r²SCAN+D4 predicts that Si4ON4H2 (Cmc21) has a calculated density of 2.43 g/cm^3 and a decomposition energy (negative if stable) of 12 meV per atom.
DFT (r2SCAN) predicts that InTaF6 (R-3) has a calculated density of 5.23 g/cm^3, a decomposition energy (negative if stable) of -62 meV per atom and a cohesive energy of the solid of 5.09 eV atom⁻¹.
DFT (r2SCAN) predicts that AlSiCN (P3m1, No. 156) has a compression modulus of 218 GPa.
DFT (r2SCAN) predicts that Mn2AsTe (I-42d) has a calculated density of 4.73 g/cm^3, a decomposition energy (negative if stable) of 204 meV per atom, a cohesive energy of the solid of 3.22 eV atom⁻¹ and a density of states at the Fermi level of 0.29 per eV per atom.
hybrid DFT (HSE06) gives RbTbS2 (R-3m) (remark: 4f levels left out) a calculated minimum direct band gap of 3.91 eV and a calculated E_gap with SO coupling of 3.15 eV.
DFT (r2SCAN) gives Nb16Sr5O32 (C2, No. 5) a calculated density of 5.30 g/cm^3, a decomposition energy (negative if stable) of 124 meV per atom, a cohesive energy of the solid of 6.58 eV atom⁻¹ and a density of states at the Fermi level of 0.22 per eV per atom.
the study of adsorption in HSE06 (starting from r²SCAN's structures) gives the (110) face of chalcopyrite BeGeAs2 (slab: large) a CO adsorption energy (HSE06) of -0.69 eV.
DFT (r2SCAN) predicts that La17PaZn18Si18 (P-62m) has a maximum magnetic moment on an individual atom of 0.75 Bohr magnetons, a volume magnetization μ_0M of 0.00 T, a magnitude of the spin polarization at the Fermi level of 0.00 % and an energy change from FM to the most stable non-FM ordering of -18 meV per magnetic atom.